Compound & Symmetry & Functional & Formation energy [eV per atom] \\
\hline
lead ferrotantalate & Amm2, No. 38 & r²SCAN+U & -2.12 \\